- glassy InGaZnO4, Zn atom (bonded to 3 O and 1 H; to 4 O without the defect; 1.67 Å from the defect) at an O vacancy holding one H (charge +1; as H on metal; the missing O was bonded to 2 Ga and 1 Zn; nearest metals Zn at 2.2 Å, Ga at 2.2 Å, Ga at 2.4 Å, Zn at 2.8 Å and Ga at 3.2 Å): LAK on r²SCAN geometries (remark: such values missed their lab check; a learned potential made the glass) QCC C_Q for Zn-67 18.8 MHz
- amorphous ternary oxide containing indium and zinc in a mole ratio of 1 to 3, Zn atom (bonded to 4 O at 1.92 to 2.05 Å), defect-free, quenched sample 1: r²SCAN with semicore states (remark: such values missed their lab check; a learned potential made the glass) QCC C_Q for Zn-67 17.7 MHz
- amorphous In-Ga-Zn-O (In:Ga:Zn = 1:3:6), Zn atom (bonded to 4 O; 3.84 Å from the defect) (the lower in coupling of 2 such) at an O vacancy holding one H (charge -1; as H on metal; the missing O was bonded to 2 Ga and 1 Zn; nearest metals Ga at 1.8 Å, Zn at 2.0 Å, Ga at 2.4 Å, Zn at 2.5 Å and Zn at 3.1 Å): DFT-r2SCAN (remark: such values missed their lab check; a learned potential made the glass; it may ionize in a larger cell; metals trap two of the electrons, and in HSE06 such forms are almost never as stable as charge +1) QCC C_Q for Zn-67 -17.4 MHz, electric field gradient asymmetry parameter 0.38